DFT results

Task: estimate the optB88-vdW result for the neutral tellurium vacancy (site 4 of 4) in Pb6Sn2Se3Te5 (Amm2, orthorhombic) (relative to the pure elements, supercell of 32 atoms) (remark: doubtful: it includes the strain energy of another functional's geometry).
Answer: defect formation energy 2.04 eV

Task: estimate the SOGGA11 result for the neutral oxygen vacancy (site 1 of 2) in strontium titanium oxide (Sr2Ti2O5) (P4/mmm, tetragonal) (relative to the pure elements, supercell of 36 atoms) (remark: doubtful: it includes the strain energy of another functional's geometry).
Answer: defect formation energy 4.33 eV

Task: estimate the PET-MAD-S 1.6 (machine-learned potential) result for a neutral Ta-on-Hf antisite in HfTa5C6 (P-3m1) (48-atom cell, from the pure elements).
Answer: defect formation energy 0.93 eV

Task: estimate the HSE06 result for a neutral O vacancy (next to 1 Ta) in La6TaO12 (R-3) (38-atom cell, from the pure elements) (remark: doubtful: it includes the strain energy of another functional's geometry).
Answer: defect formation energy -1.93 eV

Q: What does WC give for the neutral oxygen vacancy in sodium palladium oxide (Na2Pd3O4) (Immm, orthorhombic) (relative to the pure elements, supercell of 36 atoms) (remark: doubtful: it includes the strain energy of another functional's geometry)?
A: The defect formation energy is 2.96 eV.

Q: What does PBEsol give for the neutral hydrogen self-interstitial in strontium nickel hydride (SrNiH6) (R-3m, rhombohedral) (relative to the pure elements, supercell of 32 atoms)?
A: The defect formation energy is 0.82 eV.

Task: estimate the PET-OMat-S (machine-learned potential) result for neutral nitrogen at an interstitial site in copper rhodium selenide (Cu2RhSe4) (P2/m, monoclinic) (relative to the pure elements, supercell of 28 atoms).
Answer: defect formation energy 2.41 eV

Task: estimate the r2SCAN result for the neutral aluminum vacancy (next to 8 Al and 5 Cu) in intermetallic AgCu2Al5 (Cm, monoclinic) (relative to the pure elements, supercell of 24 atoms).
Answer: defect formation energy 1.27 eV